Computed values

We ran PBEsol on rutile tantalum dioxide (at 3 GPa) and found that its volumetric strain is -1.061 %. When ZrW3TiC5 (space group R3m, rhombohedral) (at 6 GPa) is calculated with PBEsol, the volumetric strain is -1.741 %. When V2Se5 (space group I4/mmm, tetragonal) (at 6 GPa) is calculated with r2SCAN, the volumetric strain is -18.35 %. When BaFe2P2 (space group I4/mmm, tetragonal) (at 2.5 GPa) is calculated with PBEsol, the volumetric strain is -2.457 %. We ran PBE on silver aluminate (AgAlO2) (space group R3m, rhombohedral) (at 3 GPa) and found that its volumetric strain is -1.928 %. When SnZnO2 (space group P4mm) (at 1 GPa) is calculated with PBE+D3(BJ), the volumetric strain is -4.102 %. We ran PBE on FeMn2CSn (space group P4/mmm) (at 8 GPa) and found that its volumetric strain is -3.826 %. When MgGeSi2N4 (space group I-4) (at 8 GPa) is calculated with PBEsol, the volumetric strain is -5.124 %.